DFT results

In the lab, Cu2HgSiSe4 (Pmn21) shows a density of 6.248 g/cm³ (wurtz-stannite, 300 K, X-ray). We ran DFT-r2SCAN on Cu2HgSiSe4 [Pmn21] and found that its density is 6.19 g/cm³, its energy above competing phases is -3 meV/atom and its cohesive energy is 3.23 eV/atom.
We ran DFT-r2SCAN on Sm6Ge2RuS14 [P3] and found that its density is 5.30 g/cm³ and its energy above competing phases is 1 meV/atom.
When tetragonal CuNiMnO<sub>4</sub> [P4<sub>1</sub>22] is calculated with r²SCAN+U, the density is 5.70 g/cm³ and the energy above competing phases is 43 meV/atom.
In experiments on FeAs (Pnma), the density is 7.83 g/cm³. When tetragonal FeAs [P4/nmm] is calculated with DFT-r2SCAN, the density is 5.16 g/cm³, the cohesive energy is 3.67 eV/atom and the states at Fermi level is 0.415 per eV per atom.
We ran DFT-r2SCAN on orthorhombic MgTi<sub>4</sub>C<sub>2</sub>N<sub>3</sub> [Immm] and found that its density is 4.78 g/cm³, its energy above competing phases is 10 meV/atom, its cohesive energy is 6.43 eV/atom and its states at Fermi level is 0.16 per eV per atom.
When tetragonal Mn<sub>2</sub>GeO<sub>6</sub> [P4<sub>2</sub>/mnm] is calculated with DFT-r2SCAN, the density is 5.56 g/cm³, the energy above competing phases is 6 meV/atom and the cohesive energy is 4.98 eV/atom.
We ran DFT-r2SCAN on Ti8Ga5N4 [P-6m2] and found that its density is 5.80 g/cm³, its energy above competing phases is 14 meV/atom, its cohesive energy is 5.41 eV/atom and its states at Fermi level is 0.41 per eV per atom.
When monoclinic LaSbSe<sub>4</sub> [P2<sub>1</sub>/m] is calculated with r²SCAN+D4, the density is 6.34 g/cm³, the energy above competing phases is 101 meV/atom and the states at Fermi level is 0.15 per eV per atom.
We ran DFT-r2SCAN on monoclinic Lu<sub>7</sub>GeNb<sub>7</sub>WO<sub>32</sub> [P2] and found that its density is 7.67 g/cm³ and its cohesive energy is 6.93 eV/atom.
When rhombohedral BaEuO<sub>2</sub> [R-3m] is calculated with DFT-r2SCAN, the density is 7.29 g/cm³, the energy above competing phases is 22 meV/atom, the cohesive energy is 5.35 eV/atom and the states at Fermi level is 0.77 per eV per atom.
When rhombohedral ordered Ga<sub>1.5</sub>Al<sub>0.5</sub>O<sub>3</sub> [R-3] is calculated with DFT-r2SCAN, the density is 5.90 g/cm³, the energy above competing phases is 21 meV/atom and the cohesive energy is 5.29 eV/atom.
Experiment gives GeS (Pnma) a cohesive energy of 715 kJ/mol (heats of formation). Experiment gives GeS (amorphous) a density of 3.31 g/cm³. When rhombohedral GeS [R-3] is calculated with r²SCAN+rVV10, the density is 3.63 g/cm³, the energy above competing phases is 52 meV/atom and the cohesive energy is 3.82 eV/atom.
We ran DFT-r2SCAN on hexagonal HfTi<sub>12</sub> [P6<sub>3</sub>/m] and found that its density is 5.43 g/cm³, its energy above competing phases is 28 meV/atom, its cohesive energy is 4.78 eV/atom and its states at Fermi level is 0.89 per eV per atom.
We ran r²SCAN+rVV10 on rhombohedral Ca<sub>3</sub>Sc<sub>8</sub>In<sub>3</sub>Se<sub>8</sub>S<sub>8</sub> [R-3m] and found that its density is 4.05 g/cm³, its energy above competing phases is 44 meV/atom, its cohesive energy is 5.04 eV/atom and its states at Fermi level is 0.19 per eV per atom.
In experiments on HfW2 (Fd-3m), the density is 16.8 g/cm³ (approximate). When C15 HfW2 [Fd-3m] is calculated with DFT-PBEsol, the density is 16.90 g/cm³, the energy above competing phases is -155 meV/atom and the states at Fermi level is 0.41 per eV per atom.
We ran r²SCAN+U on triclinic Sm<sub>2</sub>MnScO<sub>6</sub> [P-1] and found that its density is 6.76 g/cm³.